* orthorhombic CsNdZnTe3 (space group Cmcm): r²SCAN+rVV10 energy of formation -1.31 eV per atom
* monoclinic Ca2PtTiO6 (space group P21/c): r2SCAN shear modulus 93 GPa, Young's modulus 239 GPa
* monoclinic ordered NiGe0.5Si0.5 (space group P21/m), Co at an interstitial site: r2SCAN change of the cell's net moment with one Co atom added 0.00 μB
* beta-digallium triselenide: an optimally tuned hybrid (PBE-based, with a spin-orbit correction) calculated excess of the least direct gap over the band gap, by the optimally tuned hybrid 0.00 eV